First-principles data

tetragonal ZrO₂ | r²SCAN | average Zr vibrational frequency ω_av 211 1/cm | average O vibrational frequency ω_av 445 1/cm
Mg₂Ge₃O₈ in C2/m, #12 | r²SCAN | average Mg vibrational frequency ω_av 318 1/cm | average Ge vibrational frequency ω_av 289 1/cm | average O vibrational frequency ω_av 507 1/cm
HfGeSe in P4/nmm | r²SCAN | average Hf vibrational frequency ω_av 122 1/cm | average Ge vibrational frequency ω_av 183 1/cm | average Se vibrational frequency ω_av 169 1/cm
YNiPb in Pnma, #62 | r²SCAN | average Y vibrational frequency ω_av 125 1/cm | average Ni vibrational frequency ω_av 138 1/cm | average Pb vibrational frequency ω_av 95 1/cm
ErOF in R-3m | r²SCAN | average Er vibrational frequency ω_av 144 1/cm | average O vibrational frequency ω_av 452 1/cm | average F vibrational frequency ω_av 295 1/cm
LaSnF7 in P21/c | r²SCAN | average La vibrational frequency ω_av 146 1/cm | average Sn vibrational frequency ω_av 227 1/cm | average F vibrational frequency ω_av 277 1/cm
SrCa₅Se₆ in C2/m, #12 | r2SCAN+rVV10 | average Sr vibrational frequency ω_av 129 1/cm | average Ca vibrational frequency ω_av 175 1/cm | average Se vibrational frequency ω_av 129 1/cm
D019 ZrNi₃ | r²SCAN | average Zr vibrational frequency ω_av 175 1/cm | average Ni vibrational frequency ω_av 196 1/cm